Q: What does r2SCAN give for YbAu3 (space group Pmmn)?
A: The plasma frequency is 3.25 eV, the rms Fermi velocity is 2.26 ×10⁵ m/s, the resistivity times mean free path is 15.6 ×10⁻¹⁶ Ω m², the lowest plasma frequency is 3.21 eV, the highest plasma frequency is 3.28 eV and the resistivity times mean free path along best axis is 15.4 ×10⁻¹⁶ Ω m².

Q: What does r2SCAN give for CaYNi2Si4 (space group Amm2)?
A: The plasma frequency is 4.89 eV, the rms Fermi velocity is 6.79 ×10⁵ m/s, the resistivity times mean free path is 14.2 ×10⁻¹⁶ Ω m², the lowest plasma frequency is 3.67 eV, the highest plasma frequency is 5.72 eV and the resistivity times mean free path along best axis is 10.1 ×10⁻¹⁶ Ω m².

Q: What does r2SCAN+rVV10 give for La₄SnS₃ (space group I4/mmm, no. 139)?
A: The plasma frequency is 3.48 eV, the rms Fermi velocity is 5.71 ×10⁵ m/s, the resistivity times mean free path is 23.9 ×10⁻¹⁶ Ω m², the lowest plasma frequency is 3.23 eV, the highest plasma frequency is 3.60 eV and the resistivity times mean free path along best axis is 22.6 ×10⁻¹⁶ Ω m².

Q: What does r2SCAN give for W5RhIr6 (space group Immm)?
A: The plasma frequency is 4.19 eV, the rms Fermi velocity is 4.54 ×10⁵ m/s, the resistivity times mean free path is 13.8 ×10⁻¹⁶ Ω m², the lowest plasma frequency is 3.61 eV, the highest plasma frequency is 5.10 eV and the resistivity times mean free path along best axis is 9.45 ×10⁻¹⁶ Ω m².